Zn4S2TeSe (P2221), 2 + 2 superlattice by Stillinger-Weber (force field) → compression modulus 84 GPa
GaAgSeS (Pmm2), 1 + 1 superlattice by PBEsol → compression modulus 66 GPa